Simulation summary

We ran rVV10 on SnI2 (tin(II) iodide) (space group C2/m) and found that its mean distance from the Sn site to its 6 nearest neighbours is 3.235 Å.